First-principles data

[transition-state theory on HSE06-D3(BJ)//r2SCAN+rVV10] amorphous SiO₂ with 4.1 OH/nm², trimethylindium adsorbed on a full inhibitor layer of (dimethylamino)trimethylsilane (bound by SiMe3(NMe2) + H* → SiC3H9* + C2H7N; 2.8 per nm²), less one molecule per cell,, 1.45 nm² cell (remark: not checked against measurements; one patch of a glass that a learned potential made; the slab has a lower form; with estimated vibrations): activation energy of non-dissociative desorption at 250 °C (Arrhenius) = 0.69 eV, 150 °C rate constant for desorption as the intact molecule, as log10(k/s⁻¹) = 10.9, 250 °C rate constant for desorption as the intact molecule, as log10(k/s⁻¹) = 12.5